Computed values

Crystal; Symmetry; Case; Method; Remark; Highest optical phonon frequency at Γ [cm-1]
CdZn2Te3; #156; at p = 1.5 GPa; PBEsol; without LO-TO splitting; 194
SrSiNb2O8; C2/m; -; HSE12s; without LO-TO splitting; 1001